DFT (PBEsol) run on ScVO4 [P2/c] finished: ⟨dNN⟩ (Sc site, 6-fold coordination) = 2.173 Å
r2SCAN meta-GGA run on La3YSc4S12 [Pm] finished: ⟨dNN⟩ (Sc site, 6-fold coordination) = 2.566 Å
HSE06+D3 run on ordered Sc2Se1.5Te1.5 [Cm] finished: ⟨dNN⟩ (Sc site, 6-fold coordination) = 2.810 Å
HSE06 hybrid DFT run on LuScNb2O8 [Cm] finished: ⟨dNN⟩ (Sc site, 6-fold coordination) = 2.132 Å
DFT (PBEsol) run on Cu2CrScO4 [C2/m] finished: ⟨dNN⟩ (Sc site, 6-fold coordination) = 2.074 Å